First-principles data

compound  symmetry  case  theory  computed bandgap [eV]
triclinic CoHgC4N4Se3S  P1, triclinic  -  r²SCANh  2.9
InGa3As3N  Pm  +1.2% uniaxial strain along [001]  LDA  0.0